- ordered Mg1.25Cd0.75C [P-43m, No. 215]: DFT-r2SCAN (remark: doubtful: the cell and its end members may not have kept one structure) E_mix (ref. Mg2C and Cd2C, both Fm-3m) -26.96 meV atom⁻¹